Simulation summary

K$_{4}$NaAs$_{2}$ (R-3m) | HSE06 hybrid DFT | computed band gap 0.24 eV
ScOs$_{3}$B$_{2}$ (P6/mmm) | r2SCAN meta-GGA | volume 12.8 Å³ per atom